At the HSE06 level, Ca1 O5 Zr2 [P2_1/c] shows an atomic volume of 11.2 Å^3/atom.

At the r²SCAN+U level, Ca2FeOsO6 [P21/m] shows a crystal density of 6.15 g/cm³ and a formation energy with respect to competing phases of 21 meV/atom.

At the r²SCAN level, a (101) slab of Ni1 O6 Pb2 Te1 [C2/m] shows an E_surf of 0.78 J/m^2.

According to r²SCANh, Rb2CdSiTe2Se2 [Fmm2] has a magnetic moment per atom of 0.00 μB/atom.

According to time-dependent r²SCAN, Al1 Cs1 Si16 [Fd-3m] has an energy of the dominant peak in the electron energy-loss spectrum from time-dependent DFT of 15.7 eV.

According to r²SCAN, Ba3 In2 Se6 Sr2 [R-3m] has a computed band gap Eg of 1.22 eV.

At the HSE06 level, Hf1 Nb2 O7 [C2/c] shows a clamped-ion dielectric permittivity ε(∞) of 4.71, a lowest zone-center optical phonon frequency of 102 cm⁻¹ and a frequency of the highest optical mode at the Γ point (LO–TO splitting included) of 994 cm⁻¹.

At the r²SCAN level, YBi3O6 [Ia-3] shows a B0 of 129 GPa.